DFT results

According to r²SCAN+U, ZrMoO4 (C2/m) has a mean electron effective mass of 2.50 m_e. According to DFT (r2SCAN), Nb2MnIr5 (Amm2) has a resistivity times mean free path along worst axis of 43.4 ×10⁻¹⁶ Ω m². According to DFT (r2SCAN), spinel CdAl2Se4 has a mean electron effective mass of 0.13 m_e. At the DFT (r2SCAN) level, Y10Ge3Te3 (P-62m) shows a net spin moment (with spin-orbit coupling) of 2.97 μB per formula unit.